Calculated properties

## Ti₄PbSiC₂ (P6̄m2, No. 187)
DFT-PBEsol results
heat of formation: -0.76 eV/atom

## sulphur dioxide (SO₂) (Aea2, No. 41)
MACE-MPA-0 (machine-learned potential) results
remark: doubtful: it includes the strain energy of another functional's geometry
heat of formation: -1.21 eV/atom